First-principles data

monoclinic HfO2 (P21/c), Ba on Hf's site next to Ba on Hf's site, charge -1, spin 1/2, about C1 symmetry, nucleus: O with 1 O at 2.01 Å and 3 Hf at 2.07 to 2.28 Å, 2.01 Å from the atom with the most spin
functional: HSE06
remark: this charge is never the stable one
¹⁷O isotropic hyperfine coupling constant: -94.2 MHz
¹⁷O anisotropic hfi parameter (A∥ − a)/2: -70.5 MHz
eQV_zz/h at the ¹⁷O nucleus: -6.36 MHz
asymmetry parameter η: 0.08
Voronoi atomic spin population ρ: 0.433 electrons
s-projected spin magnetization within the atom's PAW sphere: 0.014 electrons

HfZrO₄ (hafnium zirconate) (No. 7), Y-for-Hf substitution (Y_Hf), polar orthorhombic phase, Hf and Zr in alternate (001) planes, charge +1, spin 1, about C1 symmetry, nucleus: O with 1 Hf at 2.01 Å, 1 Zr at 2.13 Å and 1 Y at 2.40 Å, 2.36 Å from the atom with the most spin
functional: r2SCAN on HSE06 geometries
remark: a lower, rearranged state exists; the defect's images may have set the spin's place; in a test radical the isotropic part was over 25% off the all-electron value
¹⁷O isotropic hyperfine coupling constant: -25.1 MHz
¹⁷O anisotropic hfi parameter (A∥ − a)/2: -25.3 MHz

m-zirconium oxide, C-Sc pair (C_O–Sc_Zr), charge 0, spin 1/2, on the O site with 3 Zr at a mean 2.09 Å, about C1 symmetry, nucleus: O with 4 Zr at 2.12 to 2.30 Å, 2.64 Å from the atom with the most spin
functional: r2SCAN on HSE06 geometries
remark: this charge is never the stable one; in a test radical the isotropic part was over 25% off the all-electron value
¹⁷O isotropic hyperfine coupling constant: -21.7 MHz
¹⁷O anisotropic hfi parameter (A∥ − a)/2: -5.15 MHz

corundum (aluminium oxide), Ni interstitial (Niᵢ), charge +1, spin 1/2, about Ci symmetry, nucleus: O with 4 Al at 1.88 to 2.05 Å and 1 Ni at 2.01 Å, 2.01 Å from the atom with the most spin, mean of 4 alike
functional: PBEsol on HSE06 geometries
¹⁷O isotropic hyperfine coupling constant: -30.8 MHz
¹⁷O anisotropic hfi parameter (A∥ − a)/2: -8.42 MHz
eQV_zz/h at the ¹⁷O nucleus: 1.82 MHz
Voronoi atomic spin population ρ: 0.043 electrons